DFT results

Q: What does DFT-r2SCAN give for a Zn atom (bonded to 4 O; 3.30 Å from the defect) at an O vacancy holding one H (charge -1; as H on metal; the missing O was bonded to 1 Ga and 3 Zn; nearest metals Ga at 1.7 Å, Zn at 1.8 Å, Zn at 2.1 Å, Ga at 3.7 Å and In at 3.7 Å) in amorphous InGaZnO4 with a low mass density of 4.75 g cm⁻³ (remark: not checked against measurements; a learned potential made the glass; it may ionize in a larger cell; metals trap two of the electrons, and in HSE06 such forms are almost never as stable as charge +1; without the cell's charged background, about 0.2 eV higher per unit of positive charge; with the core hole its sign may differ)?
A: The initial-state Zn 1s binding-energy shift (relative to its element's mean in the defect-free film) is -0.81 eV and the initial-state Zn 1s binding-energy shift (relative to the same atom without the defect) is -0.46 eV.

Q: What does PW6B95-D3(BJ)//ωB97X-D3(BJ) give for the gas-phase reaction CH3CH2OH + Si(NH2)(OSiH3)3 → NH3 + Si(OSiH3)3(OCH2CH3) (second reactant: a molecular model of an amino group on oxide; surface modeled: silicon oxynitride) (remark: not checked against measurements)?
A: The reaction enthalpy at 298 K is -50.8 kJ/mol.

Task: estimate the PBEsol on r²SCAN geometries result for the extrinsic stacking fault on (0001) in Re in P63/mmc (remark: not checked against measurements).
Answer: fault energy 376 mJ/m²

Task: estimate the r²SCAN+rVV10//rev-vdW-DF2 result for B–H bond cleavage in adsorbed BH on W(110), leaving B* and H* (remark: the same calculation in rev-vdW-DF2 missed its lab check).
Answer: activation barrier from the adsorbed reactant 0.42 eV

Q: What does DFT (LDA) give for Lu-doped polar orthorhombic Hf0.5Zr0.5O2 (Pca2₁) with Lu on 6.25% of cation sites and charge-compensating vacancies on 1.56% of O sites (no applied stress, random alloy modelled by one Hf15Zr15Lu2O63 SQS, single-domain, axis convention: 1 the longest axis, 3 parallel to P on the fluorite-referenced branch) (remark: not checked against measurements)?
A: The elastic constant C44 is 85 GPa, the elastic constant C55 is 87 GPa and the elastic constant C66 is 123 GPa.

Task: estimate the r²SCAN+rVV10 result for WF6/Ge(100)-(2×1) with OH and H on opposite ends of each dimer and every OH on the same side of the row (intact molecule, surface coverage 0.78 nm^-2) (remark: not checked against measurements).
Answer: adsorption energy (negative if bound) -0.92 eV

Task: estimate the r²SCAN+rVV10 result for an S atom (bonded to H and C, and to 2 Mo of the surface) of intact adsorbed HexSH on pristine molybdenum (110) substrate (at a coverage of 0.89/nm²) (remark: at best metastable, as a reacted form is lower).
Answer: bond length S-H 1.36 Å, bond length S-C 1.85 Å, shortest bond length S-Mo (to the surface) 2.43 Å, longest bond length S-Mo (to the surface) 2.44 Å and height above the adsorbate-free surface's top heavy atom 2.1 Å

Q: What does ωB97M(2)//PBE0-D3(BJ) give for the gas-phase reaction C2H6 → C2H4 + H2 (remark: not checked against measurements)?
A: The reaction enthalpy at 298 K is 143.8 kJ/mol.

Q: What does r²SCAN+rVV10//rev-vdW-DF2 give for the reaction Ir(MeCp)(cod)* + H* → Ir(cod)* + MeCpH* on Ir(211) (MeCpH: 1-methylcyclopentadiene, cod: 1,5-cyclooctadiene) (remark: the same calculation in rev-vdW-DF2 missed its lab check; a much lower path may exist)?
A: The activation barrier from the separately adsorbed reactants is 1.59 eV.

Q: What does LC-ωPBE-D3(BJ)/SMD//B3LYP-D4 give for Si–Sn bond cleavage in SiH3-SnH3 (a cluster model of SiGeSn) by HF in aqueous solution (associative pathway, 3 additional explicit waters, etchant concentration 1 mol/L) (remark: this method missed its lab check)?
A: The Gibbs energy of the reactant complex relative to the separated reactants (25 °C) is 29.6 kJ/mol, the Gibbs energy of the first transition state relative to the separated reactants (Si-F forms and 2 H transfers, 25 °C) is 74.3 kJ/mol, the Gibbs energy of the first intermediate relative to the separated reactants (adduct, 25 °C) is 76.9 kJ/mol, the Gibbs energy of the second intermediate relative to the separated reactants (with the bond broken and a new group on the center, 25 °C) is 83.0 kJ/mol, the Gibbs energy of the third transition state relative to the separated reactants (2 H transfers, 25 °C) is 81.4 kJ/mol and the Gibbs energy of the product complex relative to the separated reactants (25 °C) is -31.0 kJ/mol.

Task: estimate the RPBE//rev-vdW-DF2 result for the reaction Ru(chd)* → Ru* + chd* on Al-terminated RuAl(100) precovered with 9.3 Al per nm² (1.07 nm² cell, chd: 1,3-cyclohexadiene) (remark: only an estimate, as no saddle converged).
Answer: activation barrier from the adsorbed reactant 1.78 eV and reverse activation barrier from the separately adsorbed products 0.88 eV

Q: What does DFT-r2SCAN give for Lu-doped polar orthorhombic ZrO2 (Pca2₁) with Lu on 6.25% of cation sites and charge-compensating vacancies on 1.56% of O sites (σ = 0, Zr30Lu2O63 SQS (one configuration), homogeneous P reversal through P4_2/nmc) (remark: the same calculation in r2SCAN+rVV10 missed its lab check; real films switch at far lower fields)?
A: The intrinsic coercive field from the path's steepest slope (forward) is 7.9 MV/cm and the intrinsic coercive field from the path's steepest slope (backward) is 6.9 MV/cm.

Task: estimate the PBEsol + Landauer transport result for Si at the Σ3 (112)[1-10] symmetric tilt grain boundary in fcc Rh (substituting for Rh, 1.41 solute atoms per nm²) (remark: the same calculation in r2SCAN missed its lab check on pure metals' clean boundaries; may not be converged).
Answer: specific resistance added to the clean boundary's 0.058 fΩ m², specific resistance 0.443 fΩ m², mean electron reflection probability 50.4 % and Landauer conductance per area 1.138 ×10¹⁵ S/m²

Q: What does scalar-relativistic LDA give for a neutral Be atom interacting with a neutral Te atom in vacuum (zero of energy at infinitely separated atoms, lowest electronic state obtained) (remark: not checked against measurements)?
A: The interaction energy (0.9 Å apart) is 65.61 eV, the interaction energy (1 Å apart) is 43.03 eV, the interaction energy (1.1 Å apart) is 28.45 eV, the interaction energy (1.2 Å apart) is 18.45 eV, the interaction energy (1.3 Å apart) is 11.31 eV and the interaction energy (1.4 Å apart) is 6.203 eV.

Q: What does r²SCAN+rVV10 give for one Xe atom in low-k organosilicate glass (SiCOH) with a 1:1 CH3:Si ratio (Si22C22O33H66 supercell) (transition state at a single cell's bottleneck: centre to nearest atom of the empty glass 1.92 Å, shortest guest–glass separation Xe···H 2.77 Å) (remark: the glass is a bond-switching model)?
A: The harmonic wavenumber of the guest with the glass held still (highest mode) is 80 cm-1 and the harmonic wavenumber of the guest with the glass held still (2nd highest mode) is 70 cm-1.

Q: What does r²SCAN+rVV10 give for the reaction Si-H* + SiHCl3 → Si-Cl* + SiH2Cl2 on H/Si(110) (1 H on each first-layer Si) (supercell area of 1.25 nm²)?
A: The length of the new Si-Cl bond in the product is 2.09 Å.

Task: estimate the DFT-HSE06 result for the Pt-Cu compound Pt7Cu in Fm-3m (at the r2SCAN equilibrium geometry).
Answer: ballistic conductance per area (across the (001) plane) 1.34 ×10¹⁵ S/m², ballistic conductance per area (across the (110) plane) 1.34 ×10¹⁵ S/m² and ballistic conductance per area (across the (111) plane) 1.27 ×10¹⁵ S/m²

Task: estimate the ωB97X-D3(BJ) result for gaseous Ga(allyl)⁺ (doublet, cation of: (allyl)gallium).
Answer: zero-point energy 1.853 eV

Q: What does transition-state theory on HSE06-D3(BJ)//r²SCAN+rVV10 give for the reaction O-WF5* + SiH4 → O-WHF4* + SiH3F (ligand swap with a co-reactant; following O-H* + WF6 → O-WF5* + HF; the grafted W is bonded to one O of the surface) on α-cristobalite SiO2(101) terminated by 4.9 non-geminal single silanol groups per nm² (surface supercell of 1.63 nm²) (remark: not checked against measurements)?
A: The log10 of the rate constant of crossing the barrier in s⁻¹ (from the adsorbed state, 300 °C) is 0.6 and the log10 of the rate constant of crossing the barrier in s⁻¹ (from the adsorbed state, 400 °C) is 2.1.

Q: What does ωB97M-V//ωB97X-D3(BJ) give for the gas-phase dissociation MoCl(NCMe)⁺ → Mo(NCMe) + Cl⁺ (NCMe: acetonitrile) (remark: not checked against measurements)?
A: The dissociation energy at 0 K is 10.90 eV.

Q: What does r²SCAN+rVV10 give for one Ne atom in hydrogenated amorphous silicon, with 10% H (modelled as H12Si108) (at one cell's bottleneck, in a ring of 9 Si atoms, centred 2.25 Å from the nearest atom of the undisturbed glass, closest contact Ne to Si 2.47 Å) (remark: not checked against measurements; a learned potential made the glass)?
A: The barrier to permeation (highest point of the easiest path through the glass, relative to the free gas) is 2.63 eV, the barrier to diffusion (highest point of the easiest path through the glass, relative to the lowest site) is 2.69 eV and the zero-point correction to the barrier to permeation is 0.04 eV.

Q: What does HISS give for N_O in zincite (ZnO) (net magnetization 2 μB (q = +1), 1 μB (q = 0)) (remark: one charge is never the lowest (negative U))?
A: The mass-weighted displacement ΔQ between the charge states (+1/0) is 3.44 amu^½ Å and the largest displacement of an atom between the charge states (+1/0) is 0.25 Å.

Task: estimate the ωB97X-D3(BJ) result for the gas-phase oxidative addition Ni(CO)3 + HI → NiHI(CO)3 (remark: the path may end in a higher isomer of the product).
Answer: I-H distance (broken bond, in the product) 3.96 Å, I-H Mayer bond order (broken bond, in the product) 0.08, Ni-I distance (new bond in the product) 2.52 Å, Ni-I Mayer bond order (new bond in the product) 0.82, Ni-H distance (new bond in the product) 1.44 Å and Ni-H Mayer bond order (new bond in the product) 0.77

Q: What does r²SCAN+rVV10 give for single Bi atom on freestanding monolayer 1H-MoTe2 with a V_Mo defect (at the lowest-energy site)?
A: The distance from the sheet's mid-plane is 0.00 Å, the Bader charge of Bi is 0.77 e, the Hirshfeld moment of Bi is 0.00 μB, the net spin moment is 1 μB and the shortest Bi-Te distance is 2.97 Å.

Q: What does PBE0-D3(BJ)//ωB97X-D3(BJ) give for the gas-phase dissociative ionization e⁻ + BiPh3 → BiPh2 + Ph⁺ + 2 e⁻ (remark: not checked against measurements)?
A: The thermochemical threshold energy at 0 K is 10.86 eV.

Q: What does DD-PBE0 on HSE06 geometries give for V_Al in θ-Al2O3 (charge -1, spin 1, on the Al site with 4 O at a mean 1.77 Å, about C2h symmetry, nucleus: Al with 6 O at 1.85 to 2.02 Å, 1.89 Å from the atom with the most spin, mean of 4 alike)?
A: The quadrupole coupling eQVzz/h of ²⁷Al is 3.45 MHz and the net spin on the atom (in its Voronoi cell) is -0.005 electrons.

Q: What does r²SCAN+rVV10 give for the etch step *Zr + *OH + HBr(g) → *Zr-Br + H2O(g) (HBr turning OH into H2O) on hydroxylated monoclinic ZrO2(001), with 7.5 bridging OH per nm² (1.07 nm² cell) (remark: not checked against measurements)?
A: The adsorption energy before reaction (negative if bound) is -0.41 eV, the reaction energy (from the separated reactants to the separated products) is 0.18 eV, the reaction energy (from the separated reactants to the separated products, at the best site found) is 0.05 eV, the reaction energy (from the separated reactants to the adsorbed products, before desorption) is -1.10 eV and the desorption energy of the gaseous product is 1.28 eV.

Q: What does r²SCAN+rVV10//rev-vdW-DF2 give for the reaction Al(N(CH3)2)2Cl* → Al(N(CH3)2)2* + Cl* on Al/Co-terminated CoAl(110) (remark: the same calculation in rev-vdW-DF2 missed its lab check; the barrier may be far too high, as the path may not begin at the reactant's lowest pose; the slab's lower magnetic state isn't used)?
A: The activation barrier from the adsorbed reactant is 0.23 eV and the energy of the transition state relative to the gas-phase reactant is -2.46 eV.

Q: What does ωB97M(2)//PBE0-D3(BJ) give for the gas-phase reaction Sc(vinyl)Cl2 → ScCl2 + vinyl (remark: not checked against measurements)?
A: The bond dissociation enthalpy at 298 K is 343.2 kJ/mol.

Q: What does RPBE//rev-vdW-DF2 give for CH3CCH* on Ru(0001) (remark: the same calculation in rev-vdW-DF2 missed its lab check)?
A: The adsorption energy (negative if bound) is -2.11 eV and the formation energy (against CH4(g) and H2(g)) is 2.86 eV.

Q: What does r²SCAN+rVV10 give for a free-standing (100) slab of tetragonal (P42/nmc) HfO2 with 4 cation layers (Miller indices referred to a 3.6 × 3.6 × 5.2 Å cell, clean surface) (remark: not checked against measurements; the film left that phase as it relaxed, and what it became depends on the search)?
A: The mean bond length of O bound to 3 cations (at the surface) is 2.13 Å and the mean Bader charge of O bound to 3 cations (at the surface) is -1.31 e.

Task: estimate the PBEsol ΔSCF on HSE06 geometries result for an added Cl atom (bonded to 1 Si at 2.02 Å; 4.0 Å into the amorphous SiO2 from the interface) at an O dangling bond (backed by one Si) with Cl in place of the O (charge 0; 4.0 Å into the amorphous SiO2 from the interface) in a stack of SiO2-covered Si(001) (remark: atoms' shifts narrowly missed their lab check; one small model of the interface).
Answer: core-level Cl 2p3/2 binding energy (from the valence band maximum of Si, calibrated to one measured line) 199.97 eV